Simulation summary

Formula	Symmetry	Case	Method	Remark	Result
B2 CoAl	-	-	DFT-PBEsol	doubtful: the cell and its end members may not have kept one structure	ΔE_mix vs. Fm-3m Al and Fm-3m Co -618.1 meV/atom
4H-CdI2	P63mc	sheet, 1 layer	PBEsol+D3(BJ)	-	me* 0.47 m₀
Al6Pt3NiRu2	Cm, #8	-	SCAN	-	DOS near EF (about ±0.4 eV) 0.335 states/eV per atom
NiCo2TiSi2	Pmc21, #26	-	DFT-PBE	-	DOS near EF (about ±0.4 eV) 0.686 states/eV per atom